At the r2SCAN level, rhombohedral SrCa2Al9 (R-3m, no. 166) shows a modulus of rigidity (G) of 35.9 GPa, a Young's modulus E of 90.3 GPa, a Poisson ratio (ν) of 0.26, a volumetric mass density of 2.73 g/cm^3, a bulk modulus B of 61.9 GPa and a Ranganathan–Ostoja-Starzewski anisotropy index of 0.21.

According to r2SCAN, ZnInRhO4 (Imma) has an occupation n_3d per Zn atom of 9.9, an occupied Zn 3d band center relative to the valence band maximum of -5.78 eV, an occupation n_5s per In atom of 0.5, an occupied In 5s band center relative to the valence band maximum of -6.06 eV, an occupation n_5p per In atom of 0.7 and an occupied In 5p band center relative to the valence band maximum of -5.09 eV.

According to r2SCAN, monoclinic Na2S4O6·2H2O (C2, no. 5) has a zz component of the Na electric-field-gradient tensor in its principal axis system of -0.62 ×10²¹ V/m², an EFG asymmetry parameter η at the Na site of 0.43, a magnitude of e²qQ/h at the Na site of 1.56 MHz and a highest-frequency Na NQR line of 0.804 MHz.

According to r2SCAN, rhombohedral Ta6MnAl6 (R-3m, no. 166) has a modulus of rigidity (G) of 115 GPa, a Young's modulus E of 283 GPa, a Poisson ratio (ν) of 0.23, a volumetric mass density of 10.5 g/cm^3, a bulk modulus B of 173 GPa and a Ranganathan–Ostoja-Starzewski anisotropy index of 0.05.